optB88-vdW gives rhombohedral SnPb4Se3Te2 (R-3m) (remark: doubtful: it includes the strain energy of another functional's geometry) an E_f of -0.51 eV atom⁻¹.
DFT (LDA) predicts that hexagonal AgScSi (P-62m) has a DOS near E_F (about ±0.2 eV) of 0.211 states/eV per atom.
DFT (r2SCAN) predicts that hexagonal NbHf3C2Si2 (P-6m2) (remark: doubtful: two programs disagree under PBEsol) has a 589 nm extinction coefficient of 2.813.
PET-MAD-S 1.6 (machine-learned potential) gives In5N3PAs (R3m) an E_f of -0.03 eV atom⁻¹.